## Y₃IrSi₃ (C2/m)
r2SCAN meta-GGA results
mean interband ε2 from 800 to 2500 nm: 27

## Hf₃CuSi₃ (C2/m)
r2SCAN meta-GGA results
mean interband ε2 from 800 to 2500 nm: 32

## Zr₂GaSn (P2₁/m)
r2SCAN meta-GGA results
mean interband ε2 from 800 to 2500 nm: 24

## ScRu₂Ge (P4/mmm)
r2SCAN meta-GGA results
mean interband ε2 from 800 to 2500 nm: 11

## Ba₃Pt₈Au (R3m)
r2SCAN meta-GGA results
mean interband ε2 from 800 to 2500 nm: 23

## La₂CuSb₄ (P-4m2)
r2SCAN+rVV10 results
mean interband ε2 from 800 to 2500 nm: 17

## Ca₂NiIr₃ (R-3m)
r2SCAN meta-GGA results
mean interband ε2 from 800 to 2500 nm: 54

## Y₄Ni₃Ge₈ (Pmm2)
r2SCAN meta-GGA results
mean interband ε2 from 800 to 2500 nm: 25